Crystal; Space group; Case; lab value; Method; Result
Mg3NiO4; I4/mmm; -; -; r²SCAN+U; bulk modulus K 175 GPa
Lu2O2(CN2); P-3m1; temperature: 300; -; r2SCAN meta-GGA; "max. principal κL (300 K, BTE, r2SCAN) 8.06 W m-1 K-1; isotopically pure average lattice thermal conductivity at 300 K (r2SCAN, BTE) 7.09 W m-1 K-1; Γ_4ph/Γ_total of heat-carrying phonons at 300 K (r2SCAN, BTE) 13.5 %; phonon mean-free-path at a normalised accumulated thermal conductivity of 0.5 at 300 K (Peierls–Boltzmann equation, r²SCAN) 22.6 nm; r2SCAN phonon thermal conductivity in the a direction at 300 K from Boltzmann transport theory 8.06 W m-1 K-1; b-axis κl at T = 300 K obtained by solving the BTE with the r²SCAN functional 8.06 W m-1 K-1"
Ca3Ga2Ge4O14; C2, no. 5; -; -; r2SCAN meta-GGA; "mean sound velocity (Debye average) 3.40 km s⁻¹; longitudinal sound velocity along the fastest direction 7.29 km s⁻¹; speed of the slowest acoustic mode in its slowest direction 2.51 km s⁻¹; polycrystalline acoustic impedance 28.3 MRayl; κ_min (Cahill, 300 K) 1.09 W m-1 K-1"
NiCrO4; Cmcm, no. 63; -; -; r2SCAN meta-GGA; magnetic moment per atom 0.0 μ_B/atom
palmierite-type Ba3Nb2O8; -; -; -; r2SCAN meta-GGA; magnetic moment per atom 0.0 μ_B/atom
Cs3KHg2F9; P-3m1, no. 164; -; -; r²SCAN+rVV10; V/N 20 Å3/atom
Sc6MoO12; R-3, no. 148; -; -; HSE06 hybrid DFT; largest principal value of the lattice thermal conductivity tensor at 300 K (HSE06) 5.45 W m-1 K-1
Cu6Zn3As4S12; P1; -; Cu6Zn3As4S12 (nowackiite, R3): density 4.3 g/cm³ (single crystal, calculated from cell, X-ray); r²SCAN+rVV10; "calculated density 4.45 g cm⁻³; energy above the convex hull of competing phases 33 meV atom⁻¹; cohesion energy 3.59 eV atom⁻¹"
ordered Hg0.75Zn0.25S; I-42m, no. 121; wavelength: 355, thickness: 2000, diameter: 50, bias: 3, gap: HSE06, bands: semilocal; -; AMSET (on r²SCAN's bands); "electron drift mobility in the photodiode 740.0 cm² V⁻¹ s⁻¹; hole drift mobility in the photodiode 14.8 cm² V⁻¹ s⁻¹"
YNiRh2Si2; Imma, no. 74; -; -; r2SCAN meta-GGA; V/N 15 Å3/atom
Ag2HgSiSe2S2; Pmn21, no. 31; -; -; r²SCAN+rVV10; theoretical Kane parameter Ep for the transition across the lowest direct bandgap 0.00 eV
LuBi2O4Br; P4/mmm; -; -; HSE06 hybrid DFT; theoretical Eg (direct) 2.78 eV
Ca3UO6; R-3; -; -; HSE06, of the electrons alone, at long wavelengths; "optical index n 1.830; optical anisotropy Δn 0.027"
Mg2Sc3CrS8; R-3m; -; -; HSE06 hybrid DFT; "ω_max(Γ) in HSE06 without LO-TO splitting 382 1/cm; maximum IR mode intensity calculated with HSE06 2057 km/mol per formula unit; volume-normalized sum of all IR mode intensities calculated with HSE06 26.79 km/mol per Å³; HSE06 IR intensity ratio I_max/ΣI 26 %; HSE06 frequency of the most intense IR mode 259 1/cm"
M'-type GdTaO4(010) slab; -; -; -; r2SCAN meta-GGA; VBM depth below vacuum 7.6 eV
Nb3Al2C; P4132, no. 213; -; -; r²SCAN, intrinsic part, bands filled at 300 K; "r2SCAN spin Hall conductivity with spin polarization parallel to the spin current 0 ħ/e S/cm; r2SCAN SHC -62 ħ/e S/cm"